Calculated properties

When C$_2$SiW in Pmc2$_1$ is calculated with r²SCAN, the energy of formation is 0.3 eV/atom.